Computed values

At the ωB97M-V//ωB97X-D3(BJ) level, gaseous Al(nPr)Cl (name: chloro(propyl)aluminium) shows an Al 3s character of the excess-electron orbital in the relaxed anion of 36 %, an Al 3p character of the excess-electron orbital in the relaxed anion of 33 %, a C 2p character of the excess-electron orbital in the relaxed anion of 14 %, a Cl 3p character of the excess-electron orbital in the relaxed anion of 6 %, a weight of the relaxed anion's excess-electron orbital outside the span of the occupied free-atom shells of 6 % and a r_rms of the extra electron's orbital in the relaxed anion of 2.1 Å.
At the ωB97M-V//ωB97X-D3(BJ) level, gaseous AlCl2(SH) (name: dichloro(sulfanyl)aluminium) shows an Al 3s character of the excess-electron orbital in the relaxed anion of 35 %, an Al 3p character of the excess-electron orbital in the relaxed anion of 28 %, a Cl 3p character of the excess-electron orbital in the relaxed anion of 14 %, a S 3p character of the excess-electron orbital in the relaxed anion of 12 %, a weight of the relaxed anion's excess-electron orbital outside the span of the occupied free-atom shells of 10 % and a r_rms of the extra electron's orbital in the relaxed anion of 2.1 Å.
According to ωB97M-V//ωB97X-D3(BJ), gaseous AlCl2(NCO) (name: dichloro(isocyanato)aluminium) has an Al 3s character of the excess-electron orbital in the relaxed anion of 37 %, an Al 3p character of the excess-electron orbital in the relaxed anion of 32 %, a Cl 3p character of the excess-electron orbital in the relaxed anion of 16 %, a weight of the relaxed anion's excess-electron orbital outside the span of the occupied free-atom shells of 9 % and a r_rms of the extra electron's orbital in the relaxed anion of 2.0 Å.
At the ωB97M-V//ωB97X-D3(BJ) level, gaseous Al(NMe2)2 (name: bis(dimethylamido)aluminium) shows an Al 3s character of the excess-electron orbital in the relaxed anion of 41 %, an Al 3p character of the excess-electron orbital in the relaxed anion of 34 %, a N 2p character of the excess-electron orbital in the relaxed anion of 11 %, a weight of the relaxed anion's excess-electron orbital outside the span of the occupied free-atom shells of 5 % and a r_rms of the extra electron's orbital in the relaxed anion of 2.1 Å.